Calculated properties

| crystal | symmetry | experiment | method | result |
|---|---|---|---|---|
| orthorhombic LAO | Cmcm | LaAlO3 (rhombohedral perovskite, R-3c): density = 6.51 g/cm³ | r2SCAN meta-GGA | crystal density 5.21 g/cc; E_hull (compound itself excluded from the hull) 222 meV atom⁻¹; cohesion energy 6.60 eV atom⁻¹ |
| tetragonal KDy2AlO5 | I4/mcm | - | r2SCAN meta-GGA | crystal density 6.83 g/cc |